First-principles data

Q: What does r2SCAN molecular dynamics give for one impact of a neutral 25 eV Ar atom on β-phase Si₃N₄(0001), clean and reconstructed (0° incidence, targeted 0.1 Å from the highest atom, which is N, passing 0.10 Å from N level with the top and 1.47 Å from Si 0.6 Å under the top, 0 K slab) (remark: one trajectory, not a mean)?
A: The maximum depth d_max of Ar below the topmost host atom (negative above it) is -0.07 Å, the shortest distance reached between the projectile and any nitrogen atom is 1.63 Å, the shortest distance reached between the projectile and any silicon atom is 2.15 Å, the highest recoil energy among the slab's silicon atoms is 1.03 eV and the highest recoil energy among the slab's nitrogen atoms is 11.52 eV.

Task: estimate the r2SCAN molecular dynamics result for one impact of a neutral 35 eV Ar atom on clean Si₀.₅Ge₀.₅(100) with the p(2×2) buckled-dimer reconstruction (incident along the normal, aimed at a point 0.1 Å from the highest atom, which is Ge, on a line that passes 0.09 Å from Ge at the top and 1.84 Å from Ge 1.7 Å below the top, slab at 0 K) (remark: the slab is thin for this impact; one trajectory, not a mean).
Answer: maximum depth d_max of Ar below the topmost host atom (negative above it) -1.19 Å